First-principles data

Crystal; Space group; Functional; Remark; Result
IrCa16Si7O32; Cm; r²SCAN; -; volume 13.9 Å³/atom
MgIn2SnN4; I-42m; HSE06; -; calculated band gap 1.31 eV
V3ScO9; C2/c; r²SCAN; -; "density 2.65 g/cm³; energy above competing phases -3 meV/atom; cohesive energy 6.14 eV/atom"
PbIn2Mg3Gd3(11-21); P-62m; r²SCAN; on the MgPb side of (11−21), next to Gd and Mg; energy of H2O's fragments side by side in r2SCAN -2.95 eV